{"formula": "Bi4SeS2", "sg": "No. 166", "xc": "Boltzmann equation in r2SCAN+rVV10", "share of the lattice thermal conductivity that is tunnelling between modes at 300 K by the Boltzmann equation in r2SCAN [%]": 7.98, "mean width of the phonons, as a share of their frequency, at 300 K by the Boltzmann equation in r2SCAN [%]": 3.63}
{"formula": "dolomite CaMg(CO3)2", "sg": "R-3", "xc": "Boltzmann equation in r2SCAN", "share of the lattice thermal conductivity that is tunnelling between modes at 300 K by the Boltzmann equation in r2SCAN [%]": 5.02, "ratio of the best direction's lattice thermal conductivity to the worst's at 300 K by the Boltzmann equation in r2SCAN": 1.23, "lattice thermal conductivity in r2SCAN at 300 K in the worst direction [W/(m K)]": 6.23, "mean width of the phonons, as a share of their frequency, at 300 K by the Boltzmann equation in r2SCAN [%]": 1.79, "mean lattice thermal conductivity at 300 K by the Boltzmann equation in r2SCAN [W/(m K)]": 7.18, "expt.": "thermal conductivity 5.3 W/(m K) (dolomite, 293 K)"}
{"formula": "AgZn3GaS5", "sg": "No. 1", "xc": "Boltzmann equation in r2SCAN", "share of the lattice thermal conductivity that is tunnelling between modes at 300 K by the Boltzmann equation in r2SCAN [%]": 3.78, "ratio of the best direction's lattice thermal conductivity to the worst's at 300 K by the Boltzmann equation in r2SCAN": 1.36, "lattice thermal conductivity in its worst direction at 300 K by the Boltzmann equation in r2SCAN [W/(m K)]": 3.95, "mean width of the phonons, as a share of their frequency, at 300 K by the Boltzmann equation in r2SCAN [%]": 1.87, "mean lattice thermal conductivity in r2SCAN at 300 K [W/(m K)]": 4.57}
{"formula": "scheelite-type CaMoO4", "sg": "No. 88", "xc": "Boltzmann equation in r2SCAN", "share of the lattice thermal conductivity that is tunnelling between modes at 300 K by the Boltzmann equation in r2SCAN [%]": 10.90, "ratio of the best direction's lattice thermal conductivity to the worst's at 300 K by the Boltzmann equation in r2SCAN": 1.09, "lattice thermal conductivity in its worst direction at 300 K by the Boltzmann equation in r2SCAN [W/(m K)]": 3.29, "mean width of the phonons, as a share of their frequency, at 300 K by the Boltzmann equation in r2SCAN [%]": 2.43, "mean lattice thermal conductivity in r2SCAN at 300 K [W/(m K)]": 3.49, "expt.": "thermal conductivity 4 W/(m K) (scheelite, single crystal)"}
{"formula": "LuSe2", "sg": "C2/m", "xc": "Boltzmann equation in r2SCAN", "share of the lattice thermal conductivity that is tunnelling between modes at 300 K by the Boltzmann equation in r2SCAN [%]": 1.75, "ratio of the lattice thermal conductivity in r2SCAN at 300 K in the best direction to that in the worst": 3.34, "lattice thermal conductivity in r2SCAN at 300 K in the worst direction [W/(m K)]": 1.67, "mean width of the phonons, as a share of their frequency, in r2SCAN at 300 K [%]": 1.4, "mean lattice thermal conductivity at 300 K by the Boltzmann equation in r2SCAN [W/(m K)]": 4.14}
{"formula": "ordered SrSe0.25S0.75", "sg": "No. 221", "xc": "Boltzmann equation in r2SCAN", "share of the lattice thermal conductivity that is tunnelling between modes at 300 K by the Boltzmann equation in r2SCAN [%]": 2.19, "ratio of the best direction's lattice thermal conductivity to the worst's at 300 K by the Boltzmann equation in r2SCAN": 1.00, "lattice thermal conductivity in its worst direction at 300 K by the Boltzmann equation in r2SCAN [W/(m K)]": 9.07, "mean width of the phonons, as a share of their frequency, at 300 K by the Boltzmann equation in r2SCAN [%]": 1.37, "mean lattice thermal conductivity at 300 K by the Boltzmann equation in r2SCAN [W/(m K)]": 9.07, "mean lattice thermal conductivity in r2SCAN at 300 K in grains of 20 nm [W/(m K)]": 2.79}
{"formula": "Mn2FeTaO6", "sg": "No. 146", "xc": "Boltzmann equation in r2SCAN", "share of the lattice thermal conductivity that is tunnelling between modes at 300 K by the Boltzmann equation in r2SCAN [%]": 10.26, "mean width of the phonons, as a share of their frequency, in r2SCAN at 300 K [%]": 3.2}
{"formula": "Sr3Zn2P4", "sg": "No. 12", "xc": "Boltzmann equation in r2SCAN+rVV10", "share of the lattice thermal conductivity that is tunnelling between modes at 300 K by the Boltzmann equation in r2SCAN [%]": 3.70, "mean width of the phonons, as a share of their frequency, at 300 K by the Boltzmann equation in r2SCAN [%]": 1.87}
{"formula": "SrLa2Se4", "sg": "No. 122", "xc": "Boltzmann equation in r2SCAN+rVV10", "share of the lattice thermal conductivity that is tunnelling between modes at 300 K by the Boltzmann equation in r2SCAN [%]": 12.00, "ratio of the best direction's lattice thermal conductivity to the worst's at 300 K by the Boltzmann equation in r2SCAN": 1.02, "lattice thermal conductivity in its worst direction at 300 K by the Boltzmann equation in r2SCAN [W/(m K)]": 1.75, "mean width of the phonons, as a share of their frequency, at 300 K by the Boltzmann equation in r2SCAN [%]": 1.30, "mean lattice thermal conductivity at 300 K by the Boltzmann equation in r2SCAN [W/(m K)]": 1.76}
{"formula": "Ga4SnSb2Te", "sg": "No. 121", "xc": "Boltzmann equation in r2SCAN", "share of the lattice thermal conductivity that is tunnelling between modes at 300 K by the Boltzmann equation in r2SCAN [%]": 0.99, "ratio of the best direction's lattice thermal conductivity to the worst's at 300 K by the Boltzmann equation in r2SCAN": 1.12, "lattice thermal conductivity in its worst direction at 300 K by the Boltzmann equation in r2SCAN [W/(m K)]": 12.64, "mean width of the phonons, as a share of their frequency, at 300 K by the Boltzmann equation in r2SCAN [%]": 0.71, "mean lattice thermal conductivity in r2SCAN at 300 K [W/(m K)]": 13.66}
{"formula": "Cu3TaTe2S2", "sg": "No. 35", "xc": "Boltzmann equation in r2SCAN+rVV10", "share of the lattice thermal conductivity that is tunnelling between modes at 300 K by the Boltzmann equation in r2SCAN [%]": 0.80, "ratio of the best direction's lattice thermal conductivity to the worst's at 300 K by the Boltzmann equation in r2SCAN": 1.18, "lattice thermal conductivity in its worst direction at 300 K by the Boltzmann equation in r2SCAN [W/(m K)]": 4.93, "mean width of the phonons, as a share of their frequency, in r2SCAN with dispersion forces at 300 K [%]": 1.7, "mean lattice thermal conductivity in r2SCAN with dispersion forces at 300 K [W/(m K)]": 5.43}
{"formula": "Ag2InAlSe2S2", "sg": "No. 5", "xc": "Boltzmann equation in r2SCAN", "share of the lattice thermal conductivity that is tunnelling between modes at 300 K by the Boltzmann equation in r2SCAN [%]": 21.07, "ratio of the best direction's lattice thermal conductivity to the worst's at 300 K by the Boltzmann equation in r2SCAN": 1.43, "lattice thermal conductivity in its worst direction at 300 K by the Boltzmann equation in r2SCAN [W/(m K)]": 0.45, "mean width of the phonons, as a share of their frequency, at 300 K by the Boltzmann equation in r2SCAN [%]": 5.16, "mean lattice thermal conductivity in r2SCAN at 300 K [W/(m K)]": 0.534}